Computed values

Compound; Space group; Method; Result
scandium cobalt antimonide Sc6CoSb2; P-62m, hexagonal; r2SCAN; "absorption cross section per unit volume of a small sphere in water from 400 to 700 nm 16 μm²/μm³; absorption cross section per unit volume of a small sphere in water from 700 to 1350 nm 6.0 μm²/μm³"
intermetallic Ca3Au9Sn2; Immm, orthorhombic; r2SCAN; "energy width ΔE of the hyperbolic window 0.00 eV; average interband contribution to Im(ε) in the 800–2500 nm range 51"
vanadium indium aluminum nitride V4InAlN2; P-6m2, hexagonal; r2SCAN; "modulus of rigidity (G) 113 GPa; E-modulus 275 GPa; ν 0.21; calculated density 6.22 g/cc; incompressibility K 161 GPa; universal anisotropy index A^U 0.05"
Y3Rh2Sn7; Cmmm; r2SCAN; "L* 80; a* -2; color parameter b* 3; chroma (C*_ab) 3"
strontium lanthanum yttrium telluride Sr4LaY3Te8; R-3m, rhombohedral; r2SCAN+rVV10; "energy width ΔE of the hyperbolic window 0.00 eV; average interband contribution to Im(ε) in the 800–2500 nm range 3.2"
yttrium manganese palladium oxide Y2MnPdO6; P2_1/c, monoclinic; r2SCAN+U; "O 2p electron count per atom (filled states) 5.0; oxygen 2p band centre (filled states only, valence band top at zero) -3.88 eV"
yttrium gallium sulfide Y5GaS4; I4/m, tetragonal; r2SCAN; Fermi-level density of states 0.29 per eV per atom
Rb2SiP4O13; P-1, triclinic; r2SCAN; bulk modulus 36 GPa